First-principles data

Compound & Symmetry & System & Functional & Remark & Dipole moment per step-edge period μ$_{step}$ (positive for a work function decrease) [D] \\
\hline
NiAl & Pm$\bar{3}$m & [001] step on the (110) surface, unreconstructed single-layer step, vicinal (210) surface, terrace width 6.1 Å, second most stable edge termination in PBEsol at mid-range chemical potentials, lowest-coordinated atom Ni (CN 8), deficit of 0.5 Al atoms per period relative to bulk and terraces & r2SCAN+rVV10 on rescaled PBEsol geometries & such dipoles came out smaller than the few measured ones & 0.124 \\